DFT results

When F3La3O3Sb [R-3m] is calculated with r²SCAN+D4, the formation energy is -3.74 eV per atom. We ran DFT-PBE on B2CrMnO6 [P-1] and found that its formation energy is -2.06 eV per atom. We ran DFT-r2SCAN on gadolinium bismuth hafnium oxide (GdBiHfO2) [I4mm] and found that its largest atomic moment is 6.87 μB, its magnetisation is 0.00 T, its size of the spin polarisation at Fermi level is 0.0 % and its lead of parallel spins over the best other order is -2 meV per magnetic atom. We ran DFT-HSE06 on potassium telluride (K2Te3) [Pnma] and found that its computed least direct gap is 1.52 eV.